HSE06 on r²SCAN geometries predicts that a Ga atom (bonded to 4 O; 2.34 Å from the defect) at interstitial H (charge +1; as a hydroxyl; nearest metals Ga at 2.3 Å, In at 2.5 Å, Ga at 2.5 Å, Zn at 2.6 Å and Ga at 2.7 Å) in a-InGaZnO4 obtained at a quenching rate of 270 K ps⁻¹ (remark: such values missed their lab check; a learned potential made the glass) has a nuclear quadrupole coupling constant C_Q of ⁷¹Ga of 16.5 MHz.